1. KLaZr2O6 (P4/mmm, #123): DFT-LDA (remark: doubtful) hole effective mass (harmonic mean over directions) 1.514 m0
2. PdNi2 (P-3m1, #164): GGA-PBE density of states within about 0.2 eV of the Fermi energy 1.621 states/eV per atom, mean Fermi velocity ⟨vF⟩ 2.602 10⁵ m/s, spin polarisation of the electronic states near the Fermi level -76.47 %, largest single-site spin moment (m_max) 0.725 μ_B
3. ordered In0.75Al0.25N (R3m, #160): GFN1-xTB (tight binding) cell volume per atom 16.1 Å³ per atom
4. GeBiSbTe4 (C2/m, #12): r2SCAN meta-GGA (remark: doubtful: the average over energy may be far from the value at the Fermi level itself, and can even change the other way) density of states within about 0.4 eV of the Fermi energy 0.411 states/eV per atom